{"formula": "half-Heusler ZrCoBi", "xc": "r2SCAN", "net magnetization [μ_B/atom]": 0.00}
{"formula": "tetragonal BaIr₂Ga₂", "sg": "I4/mmm, #139", "xc": "r2SCAN", "enthalpy of formation [eV/atom]": -0.58}
{"formula": "rhombohedral TlLuSe₂", "sg": "R3̄m, #166", "xc": "r2SCAN+rVV10", "net magnetization [μ_B/atom]": 0.00}
{"formula": "orthorhombic Mn₄Rh", "sg": "Cmmm, #65", "xc": "r2SCAN", "enthalpy of formation [eV/atom]": -0.25}
{"formula": "tetragonal MgZnS₂", "sg": "I4̄2d, #122", "xc": "HSE06 with spin-orbit coupling", "bandgap calculated using HSE06 with SOC [eV]": 3.91, "Δ_SO (HSE06+SOC) [eV]": 0.083, "HSE06 spin splitting at the valence band maximum [meV]": 0.000, "Rashba parameter at the valence band maximum (HSE06) [eV Å]": 0.02, "HSE06 spin splitting at the conduction band minimum [meV]": 0.000, "α_R (CBM, HSE06) [eV Å]": 0.00}
{"formula": "tetragonal ZrTa₇NbS", "sg": "P4/nmm, #129", "xc": "PBE", "mean atomic volume [A^3/atom]": 18.5}
{"formula": "tetragonal NaMgSb", "sg": "P4/nmm, #129", "xc": "DD-r2SCANH with spin-orbit coupling", "calculated VBM–CBM gap [eV]": 1.80}
{"formula": "cubic Zr₃In", "sg": "Pm3̄m, #221", "xc": "PBE", "net magnetization [μ_B/atom]": 0.00}
{"formula": "ThTe", "sg": "Pm-3m", "xc": "PBE", "calculated density [g/cc]": 10.44, "formation energy with respect to competing phases [meV atom⁻¹]": -102, "atomisation energy per atom [eV/atom]": 5.44, "N(E_F) [per eV per atom]": 0.49, "experimental value": "density 10.61 g/cm³ (CsCl type, X-ray density)"}
{"formula": "monoclinic NaYCl₄", "sg": "P2/m, #10", "case": "ion: Na, by: vacancy, directions: 1", "xc": "r2SCAN+rVV10 (on a learned potential's structures, which DFT didn't relax again where its forces were small, with any size correction from that potential's own relaxations)", "sodium vacancy migration energy [eV]": 0.42}
{"formula": "Li2FeO4", "sg": "R-3", "xc": "r2SCAN+U", "enthalpy of formation [eV/atom]": -1.38}
{"formula": "monoclinic TlP₆I", "sg": "C2, #5", "xc": "r2SCAN+rVV10", "mean atomic volume [A^3/atom]": 25.5}